Compound & Case & Functional & Remark & Quadrupole coupling C_Q of ¹⁷O [MHz] \\
\hline
amorphous ternary oxide containing indium and gallium in a mole ratio of 1 to 5 & O atom (bonded to 3 Ga; 3.01 Å from the defect) at an O vacancy holding one H (charge +1; as H on metal; the missing O was bonded to 3 Ga; nearest metals Ga at 1.9 Å, Ga at 2.1 Å, Ga at 2.4 Å, Ga at 3.4 Å and Ga at 3.6 Å) & LAK on r2SCAN geometries & such values missed their lab check; a learned potential made the glass; includes a lasting rearrangement of the glass & 2.94 \\
In-Ga-Zn oxide (amorphous, 1:4:1 metal atomic ratio) & O atom (bonded to 2 Ga and 1 Zn; to 3 Ga and 1 Zn without the defect; 3.37 Å from the defect) at an O vacancy holding one H (charge -1; as H on metal; the missing O was bonded to 1 In, 2 Ga and 1 Zn; nearest metals Ga at 1.7 Å, Zn at 2.1 Å, In at 2.3 Å, Ga at 2.6 Å and Ga at 3.4 Å) & HSE06 on r2SCAN geometries & such values missed their lab check; a learned potential made the glass; metals trap two of the electrons, and in HSE06 such forms are almost never as stable as charge +1; includes a lasting rearrangement of the glass; the sign means little, as η is near 1 & 3.90 \\